Calculated properties

WNiB (space group P-62m, No. 189) was studied in DFT (r2SCAN), where its rigidity modulus equals 176 GPa and its Young's modulus E equals 449 GPa.
Within DFT (r2SCAN), sodium manganese dioxide (space group C2/c, No. 15) is found to have a rigidity modulus of 46 GPa and a Young's modulus E of 122 GPa.
TiV2Co9 (space group P-3m1) was studied in DFT (r2SCAN), where its rigidity modulus equals 101 GPa and its Young's modulus E equals 260 GPa.
Ti3GaB8 (space group P6/mmm, No. 191) was studied in DFT (r2SCAN), where its rigidity modulus equals 187.7 GPa and its Young's modulus E equals 446 GPa.
dicobalt nitride (space group Cmmm, No. 65) was studied in DFT (r2SCAN), where its rigidity modulus equals 108 GPa and its Young's modulus E equals 276 GPa.
Cr2Nb3N6 (space group P63/mcm) was studied in DFT (r2SCAN), where its rigidity modulus equals 139 GPa and its Young's modulus E equals 349 GPa.
YThCo2 (space group I4_1md, No. 109) was studied in DFT (r2SCAN), where its rigidity modulus equals 31 GPa and its Young's modulus E equals 82 GPa.
Pb2Mo2O(P2O7)2 (space group P-1, No. 2) was studied in r2SCAN+U, where its rigidity modulus equals 19 GPa and its Young's modulus E equals 49 GPa.
Ti2VCN2 (space group Immm) was studied in DFT (PBEsol), where its rigidity modulus equals 205 GPa and its Young's modulus E equals 503 GPa.
Cu8GeSi3O16 (space group P-4m2, No. 115) was studied in r2SCAN+U, where its rigidity modulus equals 62 GPa and its Young's modulus E equals 159 GPa.
Ni3PdP2 (space group P-62m, No. 189) was studied in DFT (r2SCAN), where its rigidity modulus equals 37 GPa and its Young's modulus E equals 104 GPa.
Zr2Nb2Mn3 (space group P6/mmm, No. 191) was studied in DFT (r2SCAN), where its rigidity modulus equals 77 GPa and its Young's modulus E equals 190 GPa.